| formula | case | method | Y–C separation for the bond that undergoes scission in the reaction [Å] | Mayer bond order (MBO) of the Y–C bond cleaved during the reaction | Al–H separation for the bond that undergoes scission in the reaction [Å] | Mayer bond order (MBO) of the Al–H bond cleaved during the reaction | r(Y–H) for the bond made in the reaction [Å] | MBO of the Y–H bond that forms in the reaction |
|---|---|---|---|---|---|---|---|---|
| reactant complex of the gas-phase ligand exchange YCp3 + AlH3 → YHCp2 + AlH2Cp | singlet spin state | ωB97X-D3(BJ) | 2.67 | 1.26 | 1.59 | 0.95 | 5.30 | 0.00 |